## Li3PTeSe3 (Cm)
PBEsol results
bulk modulus: 27 GPa

## Pt3SrTl2 (P6/mmm, No. 191)
HSE06 results
volume: 21.7 Å³/atom